Calculated properties

According to PBE0-D3(BJ), gaseous B(SiCl3)Cl2 has an interatomic distance between the central boron atom and the silicon atom of the ligand of 2.015 angstrom, an interatomic distance between the central boron atom and the chlorine atom of the ligand of 1.733 angstrom, an IAO atomic charge at the B centre of -0.10 e and a Q_Bader of the central B of 0.86 e.
At the ωB97X-D3(BJ) level, the gas-phase silylation reaction BCl3 + SiH4 → BCl2SiH3 + HCl shows a B-Si distance (new bond, first product) of 2.02 angstrom, a B-Si Mayer BO (bond formed, product 1) of 0.96, a first product's Hirshfeld charge on boron of 0.07 e, a length of the newly formed H–Cl bond in the second product of 1.28 angstrom and a Mayer bond index for the H-Cl bond formed in the second product of 0.99.
At the ωB97X-D3(BJ) level, gaseous B(SiH3)2 (name: bis(silyl)boron) shows a r(B-Si) (center to ligand) of 1.965 angstrom and a bond angle ∠(Si–B–Si) of 179 deg.
According to PBE0-D3(BJ), gaseous B(SiH3)Cl2 has an interatomic distance between the central boron atom and the silicon atom of the ligand of 2.019 angstrom, an interatomic distance between the central boron atom and the chlorine atom of the ligand of 1.744 angstrom, an IAO atomic charge at the B centre of -0.05 e and a Q_Bader of the central B of 0.80 e.
According to ωB97X-D3(BJ), the gas-phase silylation reaction BCl3 + Si2Cl6 → BCl2SiCl3 + SiCl4 has a B-Si distance (new bond, first product) of 2.01 angstrom, a B-Si Mayer BO (bond formed, product 1) of 0.90, a first product's Hirshfeld charge on boron of 0.06 e, a length of the newly formed Si–Cl bond in the second product of 2.02 angstrom, a Mayer bond index for the Si-Cl bond formed in the second product of 1.25 and a charge on the silicon centre in the second product by Hirshfeld partitioning of 0.34 e.